First-principles data

compound & symmetry & functional & result \\
\hline
Sm2Co3Ga9 & Cmcm & r2SCAN & single-crystal elastic constant C44 80.1 GPa; single-crystal elastic constant C55 78.8 GPa; single-crystal elastic constant C66 67.7 GPa \\
Er2CoGe2 & C2/m & r2SCAN & single-crystal elastic constant C11 175 GPa; single-crystal elastic constant C12 56.5 GPa; single-crystal elastic constant C13 38.9 GPa; single-crystal elastic constant C22 191 GPa; single-crystal elastic constant C23 75.4 GPa; single-crystal elastic constant C33 173 GPa \\
Rh3ZrGe2 & P6_3/mmc, no. 194 & r2SCAN & single-crystal elastic constant C11 327 GPa; single-crystal elastic constant C12 178 GPa; single-crystal elastic constant C13 132 GPa; single-crystal elastic constant C33 291 GPa; single-crystal elastic constant C44 70.4 GPa \\
Zr2LiNa3Se6 & C2/m, no. 12 & r2SCAN & single-crystal elastic constant C44 25.5 GPa; single-crystal elastic constant C55 25.3 GPa; single-crystal elastic constant C66 28.7 GPa; single-crystal elastic constant C15 -3.9 GPa; single-crystal elastic constant C25 4.9 GPa; single-crystal elastic constant C35 0.6 GPa \\